Computed values

DFT (PBE) predicts that Na2LiSc3S6 in P2/m has a volume per atom of 19 Å^3/atom. DFT (PBE) gives NiP2S4 in C2/m, #12 (constrained to the NiV2S4 lattice) a DOS near E_F (about ±0.2 eV) of 0.401 states/eV per atom. DFT (PBE) predicts that Rb2Cd2Cl3I3 in P-4m2, #115 (constrained to the Cs2Cd2Cl3I3 lattice) has an average distance from each atom to its closest neighbor of 3.025 Å and an average distance from the Rb site to its 12 nearest neighbors of 4.047 Å. DFT (PBEsol) predicts that C14 ZrMn2 has a DOS near E_F (about ±0.4 eV) of 1.316 states/eV per atom.